Computed values

Formula, Space group, Theory, Enthalpy of formation [eV/atom]
LaAu4, I4/mmm, optB86b-vdW, -0.59
VMnGa, #107, optB88-vdW, -0.22
WNbC₂, #25, RPA@r2SCAN, -0.19
KLi₂F₃, #71, BLYP, -3.03
Sb2Se2Te, R-3m, DFT (LDA), -0.18
Sc3Ag2Zn3, P-62m, DFT (r2SCAN), -0.22
MgZr₂Si, #123, DFT (LDA), -0.34
BaRh₂In, #166, PET-OMAD-S (machine-learned potential), -0.27
Sc₂SnTe₄, #65, DFT (r2SCAN), -0.98
NbAu₃, #59, hybrid DFT (HSE06), -0.05
Pt₆GaGe, #121, MACE-MPA-0 (machine-learned potential), -0.40
CdMgSSe, #156, hybrid DFT (HSE06), -1.12